Q: What does DFT-r2SCAN give for Gd(OH)<sub>2</sub>Cl [No. 11]?
A: The ΔH<sub>f</sub> is -2.3 eV atom⁻¹.

Q: What does r²SCAN+U give for AgCr(SO<sub>4</sub>)<sub>2</sub> [No. 12]?
A: The ΔH<sub>f</sub> is -1.6 eV atom⁻¹.

Q: What does r²SCAN+U give for Sr<sub>2</sub>MnGe<sub>2</sub>O<sub>7</sub> melilite?
A: The ΔH<sub>f</sub> is -2.5 eV atom⁻¹.

Q: What does DFT-r2SCAN give for rorisite (CaClF) [P4/nmm]?
A: The ΔH<sub>f</sub> is -3.5 eV atom⁻¹.

Task: estimate the r²SCAN+U result for BiFeIn2O6 [R3].
Answer: ΔH<sub>f</sub> -1.6 eV atom⁻¹

Task: estimate the DFT-r2SCAN result for Ca<sub>5</sub>Ge<sub>3</sub>O<sub>11</sub> [No. 2].
Answer: ΔH<sub>f</sub> -2.7 eV atom⁻¹

Q: What does DFT-r2SCAN give for InGaO2 [R-3m]?
A: The ΔH<sub>f</sub> is -1.6 eV atom⁻¹.

Q: What does DFT-r2SCAN give for Zn<sub>2</sub>NBr [No. 33]?
A: The ΔH<sub>f</sub> is -0.5 eV atom⁻¹.

Task: estimate the r²SCAN+rVV10 result for Ag<sub>2</sub>MgSiSe<sub>4</sub> [No. 121].
Answer: ΔH<sub>f</sub> -0.6 eV atom⁻¹

Task: estimate the DFT-r2SCAN result for LiN [Immm].
Answer: ΔH<sub>f</sub> -0.4 eV atom⁻¹

Q: What does r²SCAN+U give for the calcium titanium tantalum oxide Ca<sub>2</sub>TiTaO<sub>6</sub> [No. 11]?
A: The ΔH<sub>f</sub> is -3.4 eV atom⁻¹.

Task: estimate the r²SCAN+rVV10 result for Ge3As2Te6 [R3m].
Answer: ΔH<sub>f</sub> 0.0 eV atom⁻¹